OH-terminated α-cristobalite SiO2(101) with 4.9 single Si-OH groups per nm², band of the bend of OH bonded to Si (the higher in wavenumber of 2 such; 2 modes per cell) at the reacting site after the step O-SiMe3* + Sn(NMe2)4 → O-Sn(NMe2)3* + SiMe3(NMe2) (earlier: SiMe3(NMe2) binds at O-H and loses NMe2 as HNMe2), computational cell 1.6 nm² in area by r²SCAN+rVV10 (remark: not checked against measurements; the product may have lower forms) => surface-normal component of the infrared intensity per cell 7.9 km/mol
Si(100)-(2×1), with one NH2 and one H on each dimer, and every NH2 on the same side of the row, band of the Si-N stretch of NH2 bonded to Si (2 modes per cell) at the reacting site before the step N-H* + Hf(NEtMe)4 → N-Hf(NEtMe)3* + HNEtMe, 1.2 nm² cell by DFT (PBEsol) (remark: not checked against measurements) => surface-normal component of the infrared intensity per cell 19 km/mol